GaN, calcium substituting for gallium neighboring iron substituting for gallium, charge +1, spin 5/2, about Cs symmetry, nucleus: Ga with 4 N at 1.94 to 1.97 Å, 3.17 Å from the atom with the most spin, mean of 2 alike by r²SCAN on HSE06 geometries (remark: the ground state is unsure; the isotropic part lacks core polarization; in a test radical the isotropic part was over 25% off the all-electron value) → A_iso(⁶⁹Ga) 8.63 MHz, anisotropic part (A∥ − a_iso)/2 of the ⁶⁹Ga hyperfine interaction 0.95 MHz